Computed values

[HSE06] NaP2SbS6 (#4): calculated widest gap near the Fermi level = 3.122 eV, calculated gap between filled and empty levels = 3.122 eV
[HSE06] InCuAg4 (#156), (11-20) facet, film thickness 7.3 Å: density of states within about 0.2 eV of the Fermi level = 0.301 states/eV per atom
[HSEsol] In2ZnBa4 (#139): density of states within about 0.4 eV of the Fermi level = 0.761 states/eV per atom
[PBEsol] γ-CuMoO4 (P-1), N substituting for O (site 6 of 12), 1 in 24 (remark: doubtful): substitution energy = 3.95 eV
[r2SCAN+D3(BJ)-ATM] HfY5N6 (#12): density of states within about 0.4 eV of the Fermi level = 0.124 states/eV per atom
[EAM (force field)] Ni4Pt4PdCo4 (#87): elastic Debye temperature = 287.1 K
[r2SCAN] Al2ZnAu2 (#59), (010) facet, film thickness 10.8 Å: surface energy = 1.05 J/m2
[WC] Co3Ti (#139), (100) facet, film thickness 7.1 Å (remark: doubtful): net magnetic moment = 0.70 μB/atom
[r2SCAN] RhMoZr6 (#139), (100) facet, film thickness 9.3 Å: surface energy = 1.64 J/m2
[HSE06] Sc2Ir5B2Si (P4/mbm), neutral Sc-on-Ir antisite (4-fold site), 40-atom cell, from the pure elements (remark: doubtful: it includes the strain energy of another functional's geometry): formation energy = 1.91 eV
[HSE06] CsLi2YBr6 (P1), Cd substituting for Li (site 2 of 2), 1 in 6: calculated widest gap near the Fermi level = 2.611 eV, calculated gap between filled and empty levels = 1.259 eV, net spin moment of the cell = 1 μB, largest spin moment on one atom = 0.412 μB
[MACE-MPA-0 (machine-learned potential)] Ni7Fe5 (#12): lowest optical phonon at the zone centre (negative if imaginary) = 136.7 cm⁻¹
[WC] TiCa6O8 (#225), neutral Ti-on-Ca antisite defect, supercell size: 30 atoms: net spin moment of the cell = 2 μB, largest spin moment on one atom = 1.228 μB
[HISS] Al5AgCoRu3 (#8): density of states within about 0.4 eV of the Fermi level = 0.206 states/eV per atom, spin polarisation near the Fermi level = -3.33 %, largest spin moment on one atom = 2.548 μB
[v2-sregTM] ordered Sr0.75Ca0.25FeO3 (#38): density of states within about 0.4 eV of the Fermi level = 0.230 states/eV per atom, spin polarisation near the Fermi level = -26.75 %, largest spin moment on one atom = 3.000 μB
[EV93] CuZr2Si4 (#63), (001) facet, film thickness 9.2 Å: work function = 3.96 eV
[mTASK] ordered In0.1Ga0.1Al0.8As0.4Sb0.6 (#6): onset of strong absorption (10 per μm) = 3.060 eV, reflectance at 589 nm = 25.49 %, refractive index at 589 nm = 3.039, extinction coefficient at 589 nm = 0.039, refractive index at 193 nm = 1.680, extinction coefficient at 193 nm = 2.885
[HISS] Ca2Ag3AlSn4 (C222), Pb substituting for Sn (site 3 of 3), 1 in 12: density of states within about 0.4 eV of the Fermi level = 0.167 states/eV per atom
[HSE06] PbCdCs2 (#63), K replacing Cs, dopant: K, 25%: lattice constant a = 12.02 Å, lattice constant b = 8.948 Å, lattice constant c = 6.994 Å, mean distance from the doped site to its 15 nearest neighbours = 4.349 Å, change in volume per atom = -4.472 %
[r2SCAN] AlPt6Sc (#123), Ag replacing Pt (next to 4 Al and 8 Pt), 1-in-24 replacement: density of states within about 0.4 eV of the Fermi level = 0.512 states/eV per atom
[rev-vdW-DF2] MoTa2 (#139), neutral H interstitial, 27-atom simulation cell, Ta-rich chemical potentials (remark: doubtful: it includes the strain energy of another functional's geometry): formation energy = -0.30 eV
[HSE06] Au2Nb (#139), neutral Au-on-Nb antisite defect, 27-atom simulation cell, Nb-rich chemical potentials (remark: doubtful: it includes the strain energy of another functional's geometry): formation energy = 1.15 eV
[HSE12] Ba3WO6 (tribarium tungstate) (#12): mean electron effective mass = 0.70 m_e
[DD-r2SCANH] Cd2BeMgTe4 (#8): calculated widest gap near the Fermi level = 2.690 eV, calculated gap between filled and empty levels = 2.690 eV
[HSE06] CoMn2Ge (#123): largest spin moment on one atom = 3.648 μB
[PBEsol] RuPt2Ni2Al5 (P4mm), neutral Pt vacancy (next to 8 Al, 1 Ni, 4 Pt and 1 Ru), 40-atom cell, from the pure elements: formation energy = 1.93 eV
[HSE06] BiInAuNi3 (#156), Cd replacing In, 1-in-6 replacement (remark: doubtful: it includes the strain energy of another functional's geometry): substitution energy = 0.40 eV
[HLE17] Ni2Pd5 (#139): density of states within about 0.2 eV of the Fermi level = 1.072 states/eV per atom, spin polarisation near the Fermi level = -53.68 %, largest spin moment on one atom = 0.759 μB
[r2SCAN] argyrodite Li6PO5Br, neutral Br-site vacancy, supercell size: 52 atoms: net spin moment of the cell = 1 μB, largest spin moment on one atom = 0.012 μB
[PBEsol] Bi2Hg (#164), (10-10) facet, film thickness 15.6 Å: work function = 4.09 eV
[PET-OMat-S (machine-learned potential)] FeMo2Ta3 (#123), (101) facet, film thickness 9.0 Å: surface energy = 2.88 J/m2
[r2SCAN] Zn6Ag5Au (#65), (010) facet, film thickness 19.7 Å: density of states within about 0.2 eV of the Fermi level = 0.257 states/eV per atom